DFT results

a (01-18)-oriented CsAcTh2Te4 surface [R-3m] was studied in r2SCAN meta-GGA, where its surface energy equals 0.41 J m-2.
Within r2SCAN meta-GGA, a (101)-oriented Mn5As3 surface [Imm2] is found to have a surface energy of 0.59 J m-2.
a (001)-oriented Ni12Ge3Te2 surface [I4mm] (non-spin-polarized) was studied in r2SCAN+rVV10, where its surface energy equals 0.50 J m-2.
a (100)-oriented half-Heusler TaIrSn surface was studied in r2SCAN+rVV10, where its surface energy equals 2.84 J m-2.
a (111)-oriented Ta4V3WSi16 surface [P222] was studied in r2SCAN meta-GGA, where its surface energy equals 1.94 J m-2.
Within r2SCAN+rVV10, a (10-10)-oriented Zr2AlN MAX phase surface is found to have a surface energy of 1.83 J m-2.
Within r2SCAN meta-GGA, the (10-12) surface of WRu7 [P-6m2] is found to have a surface energy of 3.22 J m-2.
a (010)-oriented PbMg7PdSn15O40 surface [Pm] was studied in r2SCAN meta-GGA, where its surface energy equals 0.96 J m-2.
Within r2SCAN meta-GGA, a (0001)-oriented Zr3Sb2N2 surface [R-3m] is found to have a surface energy of 0.05 J m-2.
Within r2SCAN meta-GGA, the (010) facet of LiIn7Ge7O24(SO4) [P1] is found to have a surface energy of 1.10 J m-2.
The (401) surface of W2Re3O2N8H5 [Cm] was studied in r2SCAN+rVV10 (remark: may be polar), where its surface energy equals 1.85 J m-2.
Within r2SCAN meta-GGA, a (101)-oriented Y2NiN surface [Cmcm] (non-spin-polarized) is found to have a surface energy of 1.04 J m-2.
Within r2SCAN meta-GGA, the (101) facet of CdGeN2 (cadmium germanium nitride) [I-42d] (remark: may be polar) is found to have a surface energy of 2.06 J m-2.
Within r2SCAN+rVV10, a (101)-oriented CaRuO4 surface [Pbcn] is found to have a surface energy of 0.67 J m-2.
Within r2SCAN meta-GGA, the (111) surface of Ti2TcSi2 [P4/mbm] is found to have a surface energy of 2.14 J m-2.
a (100)-oriented Hg2SnS4 surface [I-4] was studied in r2SCAN+rVV10, where its surface energy equals 0.56 J m-2.